Calculated properties

A sheet of FeGeOSe in Pca21 (1 layer) was studied in hybrid DFT (HSE06) (remark: not the ground state; doubtful: it includes the strain energy of another functional's geometry), where its formation energy per atom equals -0.8 eV/atom.
Within PET-OMat-S (machine-learned potential), the (010) surface of MnAlB in C2/m (4.4 Å film) is found to have a surface energy σ of 2.1 J/m².
Within HISS, a film, in (001) orientation, of GeO2 (about 10 Å thick) is found to have a calculated Eg (direct) of 5.564 eV.
Pb7Ga2 intermetallic in P-31m was studied in PET-MAD-S 1.6 (machine-learned potential), where its formation energy per atom equals 0.1 eV/atom.
An atomically thin sheet of MoW4S7Se3 in Cm (1 layer) was studied in HSE06+D3(BJ), where its calculated band gap Eg equals 2.2 eV.
The point defect Ga_{Ir} (q = 0) (site 2 of 3) in yttrium iridium gallium germanide (Y2Ir4GaGe3) in P-4m2 (30-atom cell, from the pure elements) was studied in r2SCAN+SOC (remark: doubtful: it includes the strain energy of another functional's geometry), where its formation enthalpy equals 1.5 eV.
Within hybrid DFT (HSE06), tin silicide (Sn3Si5) in Pm is found to have a calculated widest DOS gap near the Fermi level EF of 0.772 eV and a calculated highest occupied to lowest unoccupied eigenvalue gap of 0.772 eV.
A sheet of W2S3Te in C2/m (2 layers) was studied in r2SCAN+SOC, where its CBM effective mass equals 0.47 m₀.